DFT results

Ba₂SrCaTi₄O₁₂ (I4mm, no. 107)
functional: GGA-PBEsol
E_form: -3.25 eV/atom

Lu₈CNO₆ (Fm3̄m, no. 225)
functional: SOGGA
remark: doubtful: it includes the strain energy of another functional's geometry
E_form: -2.48 eV/atom

CaSn₂S₄ (Ama2, no. 40), neutral vacancy on the S sublattice (2-fold site), supercell size: 28 atoms
functional: HSE06
average outward relaxation of the first-neighbor shell around the defect: -0.461 Å
maximum atomic displacement in the host lattice: 0.725 Å

β-Y2Si2O7 (C2/m), La substituting for Y, 1 in 6
functional: BLYP
remark: doubtful: it includes the strain energy of another functional's geometry
substitution energy: 0.37 eV

Ti7C3N4 (R-3m)
functional: r²SCAN
E_form: -1.60 eV/atom

HfPtSi₂ (Pmn2₁, no. 31), (010) face, 5.7 Å slab
functional: MACE-MPA-0 (machine-learned potential)
surface energy σ: 1.49 J m⁻²

Ta5W5Mo2 (C2/m), neutral Ta vacancy (next to 2 Mo, 2 Ta and 4 W), 36-atom cell
functional: HSE03
D(E) averaged from about 0.4 eV below to about 0.4 eV above E_F: 0.548 states/eV per atom

LaO3 (Cmcm)
functional: GGA-PBEsol
V/N: 13.1 Å^3/atom

Cs₂NaTiCl₆ (Fm3̄m, no. 225), (110) face, 10.9 Å slab
functional: r²SCAN
remark: doubtful: the reference from which the result counts may be unsound
surface energy σ: 0.17 J m⁻²

PtTe₅ (P2/m, no. 10), (100) face, 15.3 Å slab
functional: LDA
vacuum work function: 4.95 eV

In₂Ga₂BAs₅ (R3m, no. 160), (112̄0) face, 8.0 Å slab
functional: v2-sregTM
electron affinity (EA): 4.11 eV

Ca₄InSb (P4/mmm, no. 123), (101) face, 12.9 Å slab
functional: HSE06
calculated direct band gap: 0.279 eV

TiNi4 (I4/m), (110) surface, 11.9 Å film
functional: HSE12s
calculated bandgap: 0.00 eV

Y₃RuAl₃Sn₂ (P6̄2m, no. 189)
functional: r²SCAN
D(E) averaged from about 0.2 eV below to about 0.2 eV above E_F: 0.292 states/eV per atom

ZnMoN₂ (P6₃/mmc, no. 194), (112̄0) face, 5.8 Å slab
functional: r2SCAN+rVV10
electron affinity (EA): 3.87 eV

Ta₂Se (P4/nmm, no. 129), Ru replacing Ta (13-fold site), 1/16 substitution
functional: rMS-RPBEl
remark: doubtful: it includes the strain energy of another functional's geometry
substitution energy: 0.39 eV

PdNi2Sn4 (C2/m)
functional: BEEF-vdW
D(E) averaged from about 0.2 eV below to about 0.2 eV above E_F: 0.385 states/eV per atom

Ir₃PtGe₄ (Pm, no. 6), Cu replacing Ir (site 1 of 3), 1/12 substitution
functional: r²SCAN
substitution energy: 0.38 eV

NiAgCu₅ (I4mm, no. 107), neutral vacancy on the Ag sublattice, 35-atom simulation cell, with respect to the elemental phases
functional: GGA-PBEsol
ΔE_f: 0.58 eV

Nb₅Se₄ (I4/m, no. 87)
functional: PET-OMat-S (machine-learned potential)
E_form: -0.66 eV/atom

Cs₃YF₆ (P1̄, no. 2), neutral vacancy on the F sublattice (site 3 of 3), 30-atom simulation cell, with respect to the elemental phases
functional: HSE06
ΔE_f: 6.43 eV

CsK₄H₅ (C2/m, no. 12), (010) face, 8.1 Å slab
functional: PET-OMAD-S+D3(BJ) (machine-learned potential)
surface energy σ: 0.43 J m⁻²

ThNpO₂Se₂ (Imma, no. 74)
functional: GGA-PBEsol
E_form: -2.52 eV/atom

Sc₈Ir₂Cu₃AuIn₂ (Pm, no. 6)
functional: HSE06
D(E) averaged from about 0.4 eV below to about 0.4 eV above E_F: 0.470 states/eV per atom
E_mix (ref. Sc₄IrCu₂In and Sc₄IrAu₂In, both R3̄m): -0.095 meV/atom

MnPtSeS3 (Pm)
functional: MACE-MPA-0 (machine-learned potential)
remark: not the ground state; doubtful: it includes the strain energy of another functional's geometry
E_form: -0.42 eV/atom

Y₄Bi₃ (I4̄3d, no. 220), neutral vacancy on the Y sublattice, in the yttrium-rich limit, using a cell of 28 atoms
functional: GGA-PBEsol
ΔE_f: 1.20 eV

CsYMnBr₆ (P312, no. 149), (112̄0) face, 3.5 Å slab
functional: HSE06
highest spin magnetic moment among all atomic sites: 4.527 μ_B

KNaO (Cmmm, no. 65)
functional: HSE06
calculated bandgap: 2.02 eV

Cu₂Al₃ (P3̄m1, no. 164), Ag replacing Al (11-fold site), 1/18 substitution
functional: r2SCAN+SOC
D(E) averaged from about 0.4 eV below to about 0.4 eV above E_F: 0.235 states/eV per atom

Cs₂CaZn₂S₄ (C2/m, no. 12)
functional: GGA-PBEsol
E_form: -1.30 eV/atom

ZrTi4Ir (C2/m)
functional: GGA-PBEsol
minimum optical phonon frequency ω_min at the Γ point (imaginary modes negative): 123.3 cm^-1

Ag₂AsS₃ (Cm, no. 8), Cl replacing S (next to 2 Ag and 2 As), 1/15 substitution
functional: PET-OMat-S (machine-learned potential)
substitution energy: -0.89 eV